DFT results

Q: What does PBE0-D3(BJ) give for the gas-phase reaction CaMe2 → CaMe + Me?
A: The interatomic distance from calcium to the carbon atom of the leaving ligand in the reactant is 2.380 Å, the cumulative Wiberg-Mayer bond order of the leaving ligand to the remaining fragment is 0.45, the relaxed stretching force constant of the bond being broken is 104 N/m, the net Bader charge on the leaving group in the reactant is -0.76 e and the electronic dissociation energy to frozen fragments is 252 kJ mol⁻¹.